Computed values

[r2SCAN+rVV10] ScAl₃Te₆ (P3̄1c, trigonal): density = 3.83 g/cm³, formation energy with respect to competing phases = 21 meV atom⁻¹, cohesive energy = 3.78 eV atom⁻¹
[r²SCAN] FeCo₃Ge₄ (R3, rhombohedral): bulk modulus B0 = 166 GPa
[r²SCAN] CsCl-type FeBe, no spin: volume = 8.7 Å³/atom
[r²SCAN] K2Pd6Si (Fm-3m), (111) surface: E_surf = 0.72 J/m^2
[r2SCAN-L] Mg₄Ta₆Mo₆Zn₂C₉ (C2/m, monoclinic): calculated band gap = 0.00 eV
[r²SCAN] CsTlTi2O5 (Cm), (111) surface: E_surf = 0.44 J/m^2
[r²SCAN] Gd4Cr4SiO20 (C2/m), interstitial Cu (remark: may include the filling of a band): binding energy of an extra copper atom to the host lattice = 0.61 eV
[r²SCAN] Co₃Ge₂S₂ (R3̄m, rhombohedral), elements: metals: ΔE for the lowest-energy site swap of two unlike atoms = 2.58 eV